DFT-HSE06 gives O interstitial near the amorphous HfO2/amorphous SiO2 interface (1.0 Å deep in amorphous HfO2 measured from interface 2, +2 state with 2 Hf and 1 O neighbours, -2 state with 2 Hf and 1 Si neighbours) (remark: one site in one model; a metastable level; the glass itself may hold the carrier; the defect moves or rebonds away from this site; this method missed its lab check; includes rebonding) a vertical charge transition level above the VBM of amorphous HfO2 (charge +1 → 0) of 3.09 eV, an E_relax after vertical transition (+1 → 0) of 2.57 eV and a mass-weighted atomic displacement on charge capture or emission, ΔQ (+1/0) of 21.7 amu^½ Å.